First-principles data

compound	symmetry	method	calculated band gap [eV]
tetragonal MgSnO<sub>2</sub>	P4mm, tetragonal	HSE06@PBE	2.23